First-principles data

Mo(110) (clean surface), surface Mo atom (bonded to 10 Mo, and to N of the adsorbate; 0.1 Å above the adsorbate-free surface's top heavy atom) beside intact adsorbed NH3, θ = 0.89 nm⁻²; PBEsol ΔSCF on r2SCAN+rVV10 geometries; binding energy of the Mo 3d5/2 photoemission line (zero at the Fermi level, calibrated using one measured line): 227.82 eV; ΔBE(Mo 3d5/2) vs. the substrate peak: -0.07 eV